First-principles data

Cs₃Bi₂Cl₆F₃ in P-3m1
functional: DFT-HSE06
calculated band gap: 4.48 eV

CdIn₄Sb₄Se in R3m
functional: DFT-r2SCAN
crystallographic density D_x: 5.54 g/cm3
energy above the convex hull of competing phases: 19 meV/atom
crystal binding energy relative to isolated atoms: 2.66 eV per atom

NaGe3Te4 in Cmmm, (221) surface
functional: r²SCAN+rVV10
surface formation energy: 0.34 J/m²

Tb₃₂BePo₃₁ in Pm-3m
functional: r²SCAN+rVV10
crystallographic density D_x: 9.61 g/cm3
energy above the convex hull of competing phases: 46 meV/atom
density of states at the Fermi energy: 0.56 per eV per atom

AgGeSiAs₃ in Cm
functional: DFT-HSE06
calculated band gap: 0.00 eV

Ca2Mn3O8 in C2/m, (31-1) surface
functional: DFT-r2SCAN
electron affinity at the semilocal level: 4.16 eV
ionization potential (semilocal DFT): 6.26 eV

DyAuGe in P6₃mc, (10-12) facet
functional: RPBE
RPBE ΔE_ads(*H): -0.392 eV
RPBE-calculated adsorption energy E_ads for CO: -0.69 eV
E_ads(H) − E_ads(CO) (RPBE): 0.29 eV

ferroelectric lithium tantalate
functional: the study of doping limits (r²SCAN, against HSE06's band edges)
depth of the n-type pinning level below the bottom of the conduction band: 0.33 eV
E_F − E_V at the p-type doping limit: 2.07 eV

GeSi₇ in P-43m, Vac_Si⁰
functional: r²SCAN with the RPA's correction
formation energy of a neutral Si vacancy including the random phase approximation correction: 4.04 eV

yttrium pyrogermanate in P2₁/c
functional: DFT-r2SCAN
elongation ratio of the Wulff shape: 1.08
ECS flatness: 1.234
relative area of the most exposed facet family in the Wulff construction: 26 %
average surface energy of the equilibrium crystal shape: 1.11 J/m²
formation energy of a 5-nanometer particle: -2.666 eV per atom
equilibrium morphology sphericity: 0.92

K₂Hf₂O₅ in Pnna, (011) facet
functional: DFT-r2SCAN
ionization potential (IP): 3.36 eV

BaSnS3 in Pnma
functional: DFT-HSE06
E_form: -1.23 eV per atom

SrNiAl2 in Cmcm
functional: DFT-r2SCAN
crystallographic density D_x: 3.99 g/cm3
energy above the convex hull of competing phases: 23 meV/atom
crystal binding energy relative to isolated atoms: 3.85 eV per atom
density of states at the Fermi energy: 0.49 per eV per atom

LaNiAg in Pnma
functional: DFT-r2SCAN
volume: 20.7 Å³ per atom

YPt₂Sn in P6₃/mmc
functional: DFT-r2SCAN
magnetization M: 0.00 μB/atom

tricalcium aluminate in I4/mmm
functional: r²SCAN+rVV10, averaged at 300 K
⟨m_h*⟩: 1.06 m_e